Calculated properties

formula	case	theory	remark	computed E_gap (thin slab, incl. surface states, before reaction) [eV]	pre-reaction highest occupied energy level of the slab with respect to vacuum [eV]	vacuum-referenced lowest unoccupied eigenvalue of the slab prior to the step [eV]
(2×1)-reconstructed Ge(100) surface with each dimer atom capped by a single H	etch step (*Ge)GeF3 + HF(g) + NH3(g) → *GeH + GeF4(g) + NH3(g) (HF breaking the last Ge-Ge back bond, with NH3 as the proton's relay; once the site has reacted with 2 HF), periodic slab with a lateral area of 1.28 nm²	HSE06-D3(BJ)//r2SCAN+rVV10	its k-points omit Γ, so the gap may be too wide	1.85	-5.67	-3.82
β-Si3N4(0001) with 6.0 NH2 and 6.0 NH per nm²	etch step (*N)2(*NH)Si(OCH3) + HCl(g) → (*N)2SiCl(OCH3)···*NH2 (HCl adding across the Si-N back bond (to *NH)), 1.50 nm² cell	HSE06-D3(BJ)//r2SCAN+rVV10	-	4.23	-4.88	-0.65